Computed values

According to PBEsol, the SnS-type SnSe monolayer (at +2% strain along the zigzag axis with the other axis held, in a form that is relaxed from a start with the two planes slid opposite ways, and the metals close together between the chalcogens, on the polar form's lattice) (remark: not checked against measurements; the polar form is unstable) has an energy difference ΔE relative to the polar phase of 355.54 meV per 4-atom cell. At the r2SCAN level, a SnS-type SiGeSeTe monolayer in which Si and Te sit on the upper side and Ge and Se on the lower side (in a form with the cell's two metals shifted opposite ways, on the polar form's lattice) (remark: not checked against measurements; the gap closes away from the polar form, so it's sensitive to the k-mesh) shows an energy difference ΔE relative to the polar phase of 214.50 meV per 4-atom cell. At the PBEsol level, an SnS-type monolayer of SiGeSe2 (Si and Se above, Ge and Se below) (in a form with the polar displacement turned along the zigzag axis, on the polar form's lattice) (remark: not checked against measurements; the gap closes, so it's sensitive to the k-mesh) shows an energy difference ΔE relative to the polar phase of 44.40 meV per 4-atom cell. According to LDA, an SnS-type monolayer of PbGeSSe (Ge and Se above, Pb and S below) (in a form with no polar shift, on its own relaxed lattice) (remark: not checked against measurements) has an energy difference ΔE relative to the polar phase of 18.82 meV per 4-atom cell. At the LDA level, single-layer SnS-type Pb<sub>2</sub>STe with upper Pb/S and lower Pb/Te atoms (without the polar distortion, at its own equilibrium lattice) (remark: not checked against measurements) shows an energy difference ΔE relative to the polar phase of 24.65 meV per 4-atom cell. At the r2SCAN+rVV10 level, an SnS-type monolayer of SnS (in a form that is relaxed from a start with the two planes slid opposite ways, and the metals close together between the chalcogens, on the polar form's lattice) (remark: not checked against measurements) shows an energy difference ΔE relative to the polar phase of 395.46 meV per 4-atom cell. According to r2SCAN, single-layer SnS-type PbGeSe<sub>2</sub> with upper Ge/Se and lower Pb/Se atoms (in a form that is relaxed from a start with the two planes slid opposite ways, and the metals close together between the chalcogens, on the polar form's lattice) (remark: not checked against measurements) has an energy difference ΔE relative to the polar phase of 233.61 meV per 4-atom cell. At the PBEsol level, the SnS-type PbSe monolayer (without the polar distortion, at its own equilibrium lattice) (remark: not checked against measurements; it has no polar well) shows an energy difference ΔE relative to the polar phase of 0.00 meV per 4-atom cell. According to LDA, an SnS-type monolayer of SnTe (at +4% biaxial strain, in a form that is relaxed from a start with the two planes slid opposite ways, and the metals close together between the chalcogens, on the polar form's lattice) (remark: not checked against measurements; the gap closes, so it's sensitive to the k-mesh) has an energy difference ΔE relative to the polar phase of 249.70 meV per 4-atom cell. According to r2SCAN+rVV10, single-layer SnS-type Pb<sub>2</sub>SSe with upper Pb/S and lower Pb/Se atoms (displacement switched to the zigzag direction, polar lattice kept) (remark: not checked against measurements) has an energy difference ΔE relative to the polar phase of 1.48 meV per 4-atom cell.